First-principles data

crystal & symmetry & case & functional & result \\
\hline
ilmenite MgTiO$_3$ & - & Be substitutional on Mg, 1 out of 8 & r²SCAN & a-axis lattice constant 5.021 Å; c-axis length 13.97 Å; ⟨d$_{NN}$⟩ (dopant site, 6-fold coordination) 2.248 Å; ΔV$_{atom}$/V$_{atom}$ -0.621 % \\
B$_4$TeSe$_3$S$_4$ & P1 & - & PET-MAD-S 1.6+D3(BJ) (machine-learned potential) & volume 24.5 Å3/atom \\